At the PET-OMat-S (machine-learned potential) level, Ni₂Y₄SiGe₃ [#8] shows a bulk modulus B0 of 92 GPa. At the HSE06+D3(BJ) level, neutral antisite zirconium on the hafnium sublattice (ZrHf) in Zr₂HfS₄Se₂ [#164] (supercell of 63 atoms) shows a calculated widest gap in the density of states around EF of 1.266 eV and a calculated energy gap between occupied and unoccupied states of 1.266 eV. At the DFT (LDA) level, Ir substituting for Pb in galena (PbS) [Fm-3m] (6.25% Ir) (remark: doubtful) shows a net magnetic moment of the simulation cell (spin only) of 0.474 μ_B and a highest spin magnetic moment among all atomic sites of 0.097 μ_B. At the DFT-r2SCAN level, a gallium atom occupying a zinc lattice site (GaZn) (site 1 of 2) in Zn₃La₅ [#123] (sublattice concentration 1/12) shows a density of electronic states g(E) within roughly 0.4 eV on either side of the Fermi level of 1.005 states/eV per atom. At the DFT-HSE06 level, the Ga₄InAs₄Sb(010) surface [#8] (film thickness 8.2 Å) shows a surface energy of 0.6 J m⁻². According to r2SCAN+D4, a neutral Ag vacancy in FrAg2CuSe2 [C2/m] (24-atom cell, from the pure elements) has an E_form of 1.2 eV. At the DFT-r2SCAN level, an aluminum atom occupying a tin lattice site (AlSn) (next to 3 Ge and 1 Sn) in Sn₃Ge₃Si₂ [#6] (sublattice concentration 1/12) shows a lattice constant a of 7.286 Å, a unit-cell edge length b of 4.176 Å, a c lattice constant of 7.278 Å, a mean dopant-site bond length (CN = 4) of 2.532 Å and a relative variation of the volume per atom of -1.326 %. According to vdW-DF2, a zinc atom occupying a mercury lattice site (ZnHg) in HgSr₂O₂Br₂ [#12] (sublattice concentration 1/4) (remark: doubtful: it includes the strain energy of another functional's geometry) has a substitution energy of -2.1 eV.